Calculated properties

1. bare monoclinic HfO2(001), C atom (bonded to 3 C and Ru) of intact adsorbed Ru(EtCp)2, coverage 0.95 per nm²: HSE06 ΔSCF on r2SCAN+rVV10 geometries (remark: not checked against measurements; the surface is metastable, as it has a lower form; partly dissociated, with a bond stretched by over 18%; a bond of the surface opens) core-level C 1s binding-energy shift (relative to C bonded to 3 C and Ru in gaseous Ru(EtCp)2) 0.70 eV
2. distorted, bare (100) slab of cubic TaN, C atom (bonded to 2 O and C, and to Ta of the surface) of intact adsorbed CF3COOH, coverage 0.65 per nm²: RPBE ΔSCF on r2SCAN+rVV10 geometries (remark: not checked against measurements; the thin slab distorts; the surface is metastable, as it has a lower form; the slab is probably too thin, so it may be 0.4 eV off) C 1s binding energy shift with respect to C bound to 2 O and another C in gaseous CF₃COOH (adsorbate-free surface's work function added) -6.05 eV
3. clean Cu(111), C atom (in C5H5; bonded to H and 2 C, and to Cu of the surface; one of 5 alike) of reacted LaCp3 (split into C10H10La (on Cu) and C5H5 (on Cu)), coverage 1.14 per nm²: r2SCAN ΔSCF on r2SCAN+rVV10 geometries (remark: not checked against measurements; other products may be lower) core-level C 1s binding-energy shift (relative to C bonded to H, 2 C and La in gaseous LaCp3, after adding the adsorbate-free surface's work function) -0.50 eV, initial-state part of the C 1s shift (relative to C bonded to H, 2 C and La in gaseous LaCp3, after adding the adsorbate-free surface's work function) 1.93 eV, final-state (screening) part of the C 1s shift (relative to C bonded to H, 2 C and La in gaseous LaCp3, after adding the adsorbate-free surface's work function) -2.43 eV
4. silanol-terminated SiO₂ (α-cristobalite, (101) face) with 4.9 single ≡Si–OH sites per nm², C atom (in a molecule with no bond to the surface; bonded to 3 H and C; one of 3 alike) of intact adsorbed B(OEt)3, coverage 0.61 per nm²: HSE06 ΔSCF on r2SCAN+rVV10 geometries (remark: not checked against measurements) core-level C 1s binding-energy shift (relative to C bonded to 3 H and C in gaseous B(OEt)3) 0.22 eV
5. clean Al(111), C atom (in C5H5; bonded to H and 2 C; one of 4 alike) of the adsorbed product of the step CoCp2 → Co(C5H5)* + C5H5*, coverage 0.91 per nm²: r2SCAN ΔSCF on r2SCAN+rVV10 geometries (remark: not checked against measurements; the product may have lower forms) shift in C 1s core ionisation energy (binding energy plus adsorbate-free surface work function) relative to carbon attached to 4 H in CH₄ gas -2.62 eV, carbon 1s chemical shift (initial-state part, relative to carbon bonded to 4 H in CH₄ vapour, after adding the work function of the surface without adsorbates) 1.20 eV, final-state (FS) term of the C 1s CLS (ref. C bound to 4 H in CH₄ gas, adsorbate-free surface WF added) -3.82 eV
6. clean Ir(111), C atom (in C11H10Co2O5; bonded to 2 C and 2 Co) of the adsorbed product of the step CCTBA → CO* + C11H10Co2O5* (CCTBA dissociates at its Co-C bond), coverage 0.98 per nm²: RPBE ΔSCF on r2SCAN+rVV10 geometries (remark: not checked against measurements; the product may have lower forms) core-level C 1s binding-energy shift (relative to C bonded to 2 C and 2 Co in gaseous CCTBA, after adding the adsorbate-free surface's work function) -1.33 eV
7. clean Co(0001), C atom (bonded to 2 H and 2 C; one of 2 alike) of intact adsorbed butanal, coverage 1.19 per nm²: RPBE ΔSCF on r2SCAN+rVV10 geometries (remark: not checked against measurements; the hole is probably overscreened in this small cell; a charge-transfer final state, so the main line may lie higher) core-level C 1s binding-energy shift (relative to C bonded to 2 H and 2 C in gaseous butanal, a mean over 2 such atoms, after adding the adsorbate-free surface's work function) -1.13 eV
8. bare monoclinic ZrO2(-111), C atom (bonded to 3 H and N; C-N 1.46 Å; one of 7 alike) of intact adsorbed Ti(NMe2)4, coverage 0.75 per nm²: r2SCAN ΔSCF on r2SCAN+rVV10 geometries (remark: not checked against measurements) carbon 1s core-level binding-energy shift relative to C bonded to 3 H and N in gaseous Ti[N(CH3)2]4, mean of 8 atoms of this kind -0.52 eV, initial-state part of the C 1s shift (relative to C bonded to 3 H and N in gaseous Ti(NMe2)4, a mean over 8 such atoms) 0.59 eV, final-state (screening) part of the C 1s shift (relative to C bonded to 3 H and N in gaseous Ti(NMe2)4, a mean over 8 such atoms) -1.11 eV
9. hydroxylated anatase TiO2(001), with 4.7 terminal OH per nm², C atom (in C4H13N2Si; bonded to 3 H and N; 2.2 Å above the adsorbate-free surface's top heavy atom) of the adsorbed product of the step O-H* + SiH(NMe2)3 → O-SiH(NMe2)2* + HNMe2, coverage 0.78 per nm²: HSE06 ΔSCF on r2SCAN+rVV10 geometries (remark: not checked against measurements; the real surface's full reconstruction is left out; the product may have lower forms) ΔBE(C 1s) vs. C bonded to 3 H and N in SiH(NMe2)3(g) -0.36 eV
10. Ru(0001) with one hcp-bound O atom per four top-layer Ru atoms (2×2 periodicity), C atom (bonded to 2 H and 2 C; one of 2 alike) of intact adsorbed BuOH, coverage 0.99 per nm²: PBEsol ΔSCF on r2SCAN+rVV10 geometries (remark: not checked against measurements; the hole is probably overscreened in this small cell) core-level C 1s binding-energy shift (relative to C bonded to 2 H and 2 C in gaseous BuOH, a mean over 2 such atoms, after adding the adsorbate-free surface's work function) -0.64 eV
11. F-terminated Si(100)-(2×1) (one F per dimer atom), C atom (in C5H5N; bonded to H and 2 C; one of 3 alike) of reacted pyridine (inserted into a surface Si-Si bond), coverage 0.85 per nm²: HSE06 ΔSCF on r2SCAN+rVV10 geometries (remark: not checked against measurements; other products may be lower) C 1s XPS binding-energy shift relative to C bonded to H and 2 C in pyridine vapour, averaged over 3 such atoms -0.64 eV
12. AlN(0001), with three F for every four top Al atoms, C atom (bonded to 3 H and C) of intact adsorbed EtSH, coverage 1.00 per nm²: HSE06 ΔSCF on r2SCAN+rVV10 geometries (remark: not checked against measurements; the slab has an unscreened polarization field; a bond of the surface opens) Eb(C 1s) − Eb(1s of C bonded to 3 H and C in gaseous EtSH) 0.59 eV
13. wurtzite (B4) ZnO with a bare (101̄0) surface, C atom (in C4H10N; bonded to 3 H and C; one of 2 alike) of the adsorbed product of the step SiH2(NEt2)2 → SiH2(NEt2)* + NEt2*, coverage 0.75 per nm²: PBEsol ΔSCF on r2SCAN+rVV10 geometries (remark: not checked against measurements; the product may have lower forms) core-level C 1s binding-energy shift relative to C bonded to 3 H and C in gaseous SiH2(NEt2)2 -0.44 eV
14. bare β-Si3N4(0001), C atom (bonded to 2 H, C and Ga; one of 2 alike) of intact adsorbed GaEt3, coverage 0.67 per nm²: HSE06 ΔSCF on r2SCAN+rVV10 geometries (remark: not checked against measurements; the surface is metastable, as it has a lower form; partly dissociated, with a bond stretched by over 18%; at best metastable, as a reacted form is lower) C 1s binding energy shift referenced to C bonded to 2 H, C and Ga in gaseous triethylgallium 0.35 eV
15. clean Ta(110), C atom (in C2H5Zn; bonded to 3 H and C) of reacted ZnEt2 (split into C2H5Zn (on Ta) and C2H5 (on Ta)), coverage 0.81 per nm²: RPBE ΔSCF on r2SCAN+rVV10 geometries (remark: not checked against measurements; other products may be lower; a charge-transfer final state, so the main line may lie higher) C 1s core-level shift vs. C bonded to 3 H and C in gaseous DEZ (adsorbate-free surface work function added) -1.24 eV
16. bare Ge(100) p(2×2) surface with tilted dimers, C atom (bonded to 3 H and C; one of 4 alike) of intact adsorbed SiH3(NiPr2), coverage 0.78 per nm²: HSE06 ΔSCF on r2SCAN+rVV10 geometries (remark: not checked against measurements) C 1s core-electron binding energy shift (ΔCEBE) relative to C bound to 3 H and C in an isolated SiH₃(NiPr₂) molecule -0.24 eV
17. SiO₂ on 4H-SiC(0001) and (000-1) (model 4), C atom (bonded to 3 Si at 1.88 to 1.90 Å and 1 P at 1.89 Å; bonded to the added P; 1.3 Å into the 4H-SiC from the interface at the Si face (0001) of 4H-SiC) at a C dangling bond (backed by three C, a C on a Si site of the top layer) with P in place of the C (charge 0; 0.6 Å into the 4H-SiC from the interface at the Si face (0001) of 4H-SiC) in a stack: r2SCAN ΔSCF on HSE06 geometries (remark: atoms' shifts narrowly missed their lab check; one small model of the interface) C 1s binding energy shift with respect to the same atom without the defect -0.27 eV
18. hydroxylated h-La₂O₃(0001) with 10.0 OH nm⁻², C atom (in C2H5Zn; bonded to 3 H and C) of the adsorbed product of the step O-H* + ZnEt2 → O-ZnEt* + C2H6, coverage 0.83 per nm²: r2SCAN ΔSCF on r2SCAN+rVV10 geometries (remark: not checked against measurements; one of several forms of this termination; the surface is metastable, as it has a lower form; the product may have lower forms; a little less sure, as it converged slowly) C 1s CLS referenced to C bonded to 3 H and C in the free ZnEt2 molecule -1.66 eV, screening contribution to the C 1s CLS vs. C bonded to 3 H and C in gas-phase diethylzinc -0.95 eV
19. hydroxyl-terminated bixbyite In₂O₃(111) with 3.4 bridging OH groups per square nanometer, C atom (in C2H5O; bonded to 2 H, O and C) of the adsorbed product of the step OH* + EtOH → OEt* + H2O, coverage 0.56 per nm²: HSE06 ΔSCF on r2SCAN+rVV10 geometries (remark: not checked against measurements; the product may have lower forms) shift in C 1s binding energy relative to C bonded to 2 H, O and C in gas-phase ethanol -1.82 eV
20. 4H-SiC in P63mc, Ca on Si's site, 4H polytype, charge -2, on the Si site with 4 C at 1.88 to 1.89 Å, atom: C with 3 Si at 1.79 to 1.80 Å and 1 Ca at 2.24 Å, 2.2 Å from the defect: HSE06 ΔSCF on r2SCAN geometries (remark: such values missed their lab check) carbon 1s core-electron binding energy minus its value at the same site in the defect-free lattice -2.29 eV, C 1s core-level binding energy shift relative to the average over C sites in the perfect crystal -2.32 eV
21. a-Al₂O₃ (7.2 OH/nm²), C atom (in a molecule with no bond to the surface; bonded to H, 2 C and Pt; one of 4 alike) of intact adsorbed Pt(MeCp)Me3, coverage 0.90 per nm²: HSE06 ΔSCF on r2SCAN+rVV10 geometries (remark: not checked against measurements; one small patch, and a learned potential made the glass; the surface is metastable, as it has a lower form) core-level C 1s binding-energy shift (relative to C bonded to H, 2 C and Pt in gaseous Pt(MeCp)Me3, a mean over 4 such atoms) -0.79 eV
22. hexagonal boron nitride, nitrogen-site oxygen next to boron-site carbon, at the measured lattice, charge 0, atom: C with 2 N at 1.40 Å, part of the defect: HSE06 ΔSCF on r2SCAN geometries (remark: such values missed their lab check) C 1s BE shift referenced to the carbon-on-nitrogen defect with charge -1 6.19 eV